PBE predicts that Ca2BeSi3N6 (P1) has a density of 3.24 g/cm³, an energy above competing phases of 1 meV/atom and a cohesive energy of 5.61 eV/atom.
r2SCAN with spin-orbit coupling gives Bi2InPSe3 (#156) a share of the conduction edge's spins on one axis in r2SCAN of 50 %, a spin splitting at the conduction edge in r2SCAN of 294 meV, a spin splitting at the valence edge in r2SCAN of 141 meV, a Rashba coefficient of the conduction edge in r2SCAN of 2.68 eV Å and a valley splitting of the valence edge in r2SCAN of 0.000 meV.
r2SCAN+rVV10 gives Ta2O5 (#5) a net moment of 0.00 μB per atom.
PBEsol predicts that NaSnF3 (#186) has a density of 3.62 g/cm³.
r2SCAN+rVV10 predicts that TiCuGa (P63/mmc) has an energy of formation of -0.39 eV per atom.
HSE06 gives LaBiO2Te (I41/amd) a calculated band gap of 1.62 eV.
r2SCAN+rVV10 predicts that Ti8CO4 (#115) has a density of 5.12 g/cm³, an energy above competing phases of 106 meV/atom, a cohesive energy of 6.42 eV/atom and a states at Fermi level of 0.71 per eV per atom.
PBE gives NaHSe (R3m) a net moment of 0.00 μB per atom.
r2SCAN+rVV10 gives Cs6Na2Te (#225) an energy of formation of -0.35 eV per atom.
PBEsol, quasi-harmonic to first order predicts that Er3Tl (#221) has a mean linear thermal expansion at 300 K by PBEsol of 14.8 10⁻⁶/K, a mean linear thermal expansion from 300 to 1000 K by PBEsol of 15.2 10⁻⁶/K, a mean Grüneisen parameter at 300 K by PBEsol of 1.51 and a thermal pressure coefficient at 300 K by PBEsol of 2.44 MPa/K.
r2SCAN+rVV10 predicts that LiCuO2 (#14) has a volume of 8.7 Å³ per atom.
HSE06 gives CaLaO2I (#63) an energy of formation of -2.94 eV per atom.
r2SCAN predicts that TlI3 (#12) has an electronic permittivity of 9.15.
r2SCAN gives sillenite PbBi12O20 a net moment of 0.00 μB per atom.
HSE06 predicts that BiAl2S4 (P4/nnc) has a calculated band gap of 3.36 eV.
r2SCAN gives Li2BaCu2Si2 (#166) a volume of 18.9 Å³ per atom.